Formula; Symmetry; System; Method; Result
VNi2Zn; P4/mmm; -; SCAN; "near-Fermi-level density of states (DOS, window half-width ≈ 0.2 eV) 0.601 states/eV per atom; average vF 3.964 10⁵ m/s"
InAuNiSn; #156; (11-20) biaxial strain, ε = -0.75%; r2SCAN+rVV10; "near-Fermi-level density of states (DOS, window half-width ≈ 0.2 eV) 0.458 states/eV per atom; average vF 8.231 10⁵ m/s; average in-plane normal stress (+ tensile, − compressive) -0.953 GPa"